| compound | case | theory | remark | result |
|---|---|---|---|---|
| pristine (100) surface of TiN | reaction Mo(cht)(CO)3 → Mo(cht)(CO)2* + CO* (Mo(cht)(CO)3 = tricarbonyl(cycloheptatriene)molybdenum) at a full inhibitor layer of 3-hexyne (bound by hexyne → C6H9* + ½ H2; 2.8 per nm²), surface cell area 1.78 nm² | rev-vdW-DF2//r2SCAN+rVV10 | not checked against measurements | ΔE_rxn (separated reactants → adsorbed products) 1.26 eV |
| a-HfO2 with a surface OH coverage of 6.7 per nm² | reaction SiCl4 → SiCl3* + Cl*, surface cell area 1.19 nm² | ωB97M-V//r2SCAN+rVV10 | not checked against measurements; one patch of a glass that a learned potential made | ΔE_rxn (separated reactants → adsorbed products) -1.24 eV |
| (0001) face of 4H-SiC with a single OH on every outermost silicon | reaction O-H* + Ru(PhEt)(Et-chd) → O-Ru(PhEt)(Et-chd·H)* (Ru(PhEt)(Et-chd) = (1-ethyl-1,4-cyclohexadiene)(ethylbenzene)ruthenium), surface cell area 0.98 nm² | r2SCAN+rVV10 | not checked against measurements; on the hexagonally stacked one of this polytype's two terraces | ΔE_rxn (separated reactants → adsorbed products) 0.42 eV |
| bare Ge(100), with buckled dimers (p(2×2)) | reaction PH2(tBu) → PH2* + tBu* (PH2(tBu) = (tert-butyl)phosphine), 1.28 nm² cell | HSE06-D3(BJ)//r2SCAN+rVV10 | not checked against measurements | ΔE_rxn (separated reactants → adsorbed products) -1.80 eV |
| a-SiO2 with a surface OH coverage of 4.1 per nm² | reaction C8H18O3P* + H2O → OctPO3H2 + OH* at a full inhibitor layer of octylphosphonic acid (bound by OctPO3H2 + OH* → PC8H18O3* + H2O; 4.1 per nm²), surface cell area 1.45 nm² | ωB97M-V//r2SCAN+rVV10 | r2SCAN+rVV10 missed its lab check on layers' densities and losses; one patch of a glass that a learned potential made; the reference surface relaxed to a lower form; the slab has a lower form | ΔE_rxn (separated reactants → adsorbed products) -0.30 eV; net reaction energy with reactants and products at infinite separation 1.33 eV; desorption energy of the gaseous by-product 1.64 eV |
| bare Ru(0001) | reaction Mn(EtCp)2 → C14H17Mn* + H* (by C-H scission; Mn(EtCp)2 = bis(ethylcyclopentadienyl)manganese), 1.01 nm² cell | RPBE//r2SCAN+rVV10 | not checked against measurements; other bonds change too; the gas's spin state is unsure | reaction energy before product desorption, relative to the separated reactants, with the surface annealed -1.25 eV |
| GaN(0001), with OH on three in four of the top Ga atoms and H2O on the rest | reaction O-H* + Hf(NMe2)4 → O-Hf(NMe2)3* + HNMe2 (with further changes of bonds; Hf(NMe2)4 = tetrakis(dimethylamido)hafnium), 1.05 nm² cell | HSE06-D3(BJ)//r2SCAN+rVV10 | not checked against measurements; other bonds change too; the gaseous product is hardly bound there; the polar slab has an unscreened field; the slab has a lower form | ΔE_rxn (separated reactants → adsorbed products) -2.35 eV |
| dimerized Si(100)-(2×1) slab bearing one NH2 per dimer along one side of the row and one H per dimer along the other | reaction N-H* + MoO2Cl2 → N-MoO2Cl* + HCl, surface cell area 1.18 nm² | rev-vdW-DF2//r2SCAN+rVV10 | not checked against measurements | net reaction energy with reactants and products at infinite separation -0.01 eV |
| clean Rh(111) | reaction Ru(EtCp)2 → Ru(EtCp)* + EtCp* (Ru(EtCp)2 = bis(ethylcyclopentadienyl)ruthenium) at a full inhibitor layer of aniline (bound by aniline → C6H6N* + ½ H2; 3.0 per nm²), surface cell area 0.99 nm² | r2SCAN+rVV10 | not checked against measurements; a product has no bond to the surface, and might desorb; r2SCAN+rVV10's magnetism here may be an artefact; the inhibitors move aside, over an unknown barrier | ΔE_rxn (separated reactants → adsorbed products) 1.59 eV |
| bare W(110) | reaction CHO2* + H2 → HCOOH + H* at a full inhibitor layer of HCOOH (bound by HCOOH → CHO2* + ½ H2; 7.4 per nm²), 1.48 nm² cell | r2SCAN+rVV10 | this method missed its lab check on layers' densities and losses | ΔE_rxn (separated reactants → adsorbed products) 0.76 eV; net reaction energy with reactants and products at infinite separation 1.90 eV; desorption energy of the gaseous by-product 1.13 eV |
| bare Ir(111) | reaction Ru(EtCp)2 → Ru(EtCp)* + EtCp* (Ru(EtCp)2 = bis(ethylcyclopentadienyl)ruthenium), 1.02 nm² cell | rev-vdW-DF2//r2SCAN+rVV10 | not checked against measurements | reaction energy before product desorption, relative to the separated reactants, with the surface annealed -2.89 eV |
| clean Cu(111) | reaction Hf(MeCp)2Me2 → C14H19Hf* + H* (by C-H scission; Hf(MeCp)2Me2 = dimethylbis(methylcyclopentadienyl)hafnium), surface cell area 1.48 nm² | rev-vdW-DF2//r2SCAN+rVV10 | not checked against measurements | ΔE_rxn (separated reactants → adsorbed products) -0.26 eV |